The etch step (*Si)2(*SiH)SiF + F(g) → (*Si)2SiF2 + *SiH• (F• breaking the Si-Si dimer bond) on Si(100)-(2×1) surface with every surface dimer terminated by one H per atom (1.18 nm² cell) was studied in r²SCAN+rVV10, where its zero-point correction to the reaction energy (from the separated reactants to the product) equals 0.04 eV.